A freestanding sheet of ordered W0.5Mo0.5Se2 (in-plane uniaxial ε = +0.75%, ⊥ shortest lattice translation) was studied in HSEsol, where its calculated minimum direct band gap equals 1.955 eV.
MgS2SeZn2 (P3m1) was studied in SevenNet-0 (machine-learned potential) (remark: without LO-TO splitting), where its highest Γ-point phonon frequency equals 332 cm-1.
Within MACE-MPA-0 (machine-learned potential), AlInN3Y (P21) (sheared by +3.6% between the [100] and [010] axes) is found to have a strain energy Es of 3.630 meV atom⁻¹ and a shear component of the stress tensor of 2.212 GPa.
Within BLYP, WSiAs (P4/nmm) (on the lattice of TaSiAs) is found to have a density of states within about 0.2 eV of the Fermi energy of 0.564 states/eV per atom.